Computed values

When Hg4ZnS5 (I-4m2) (+1% uniaxial strain along [100]) is calculated with Stillinger-Weber (force field), the volume per atom is 24.0 Å3/atom.
When NaClF6 (No. 148) is calculated with LDA (remark: doubtful: it relaxed to a cell whose proportions differ from the given one's by over 8%), the volume per atom is 11.2 Å3/atom.
We ran GGA-PBEsol on Ga4NP2Sb (No. 156) (uniaxial strain ∥ [1-100]: +1%) and found that its volume per atom is 19.7 Å3/atom.
When HfV2TaC4 (No. 25) is calculated with SOGGA, the volume per atom is 10.2 Å3/atom.
When ScCu4In (No. 216) (uniaxial strain ∥ [001]: +0.8%) is calculated with HSE, the volume per atom is 14.8 Å3/atom.
We ran r²SCAN on Ba4Tl3InP4 (No. 8) and found that its volume per atom is 32.2 Å3/atom.
We ran GGA-PBEsol on SrLaCu4Si4 (No. 65) and found that its volume per atom is 16.7 Å3/atom.
We ran PET-OMAD-S (machine-learned potential) on ordered AuAlS0.5Se1.5 (No. 5) and found that its volume per atom is 22.3 Å3/atom.
When YTi2Fe3 (No. 123) is calculated with LDA, the volume per atom is 13.5 Å3/atom.
We ran MACE-MPA-0 (machine-learned potential) on MoAu (No. 59) (remark: doubtful: it relaxed to a cell whose proportions differ from the given one's by over 8%) and found that its volume per atom is 16.6 Å3/atom.
When half-Heusler LiInGe is calculated with r²SCAN, the volume per atom is 21.0 Å3/atom.
When ordered CdGe0.5Si0.5P2 (No. 82) (pressure: 3 GPa) is calculated with r²SCAN, the volume per atom is 21.1 Å3/atom.
We ran rigid-ion Morse (force field) on SrMg7O8 (No. 156) and found that its volume per atom is 13.2 Å3/atom.
We ran r²SCAN+SOC on Ca4P2HI (No. 166) and found that its volume per atom is 25.7 Å3/atom.
We ran rVV10 on AsSb3Se3Te3 (No. 6) and found that its volume per atom is 30.4 Å3/atom.
When SrNiRuSiGe (No. 20) is calculated with HSE, the volume per atom is 17.8 Å3/atom.
When CaPbCl2I2 (No. 2) is calculated with r²SCAN+rVV10, the volume per atom is 35.6 Å3/atom.
When Si3C (R3m) (at 5 GPa) is calculated with vdW-DF2, the volume per atom is 15.2 Å3/atom.
We ran r²SCAN+D3(BJ) on HfOHI (No. 166) and found that its volume per atom is 15.7 Å3/atom.
When Ca3Ga2O6 (No. 139) (pressure: 6 GPa) is calculated with MS-PBEl, the volume per atom is 12.1 Å3/atom.
We ran MACE-MPA-0 (machine-learned potential) on Zn2Sn2PAs3 (C2) and found that its volume per atom is 25.4 Å3/atom.
When Sc2TiZn (P4/mmm) is calculated with r²SCAN+rVV10, the volume per atom is 19.5 Å3/atom.
We ran GGA-PBEsol on Zn3Al (No. 166) and found that its volume per atom is 14.7 Å3/atom.
When LiIrBi2O6 (No. 146) (-1.2% (11-20) biaxial strain) is calculated with r²SCAN, the volume per atom is 12.4 Å3/atom.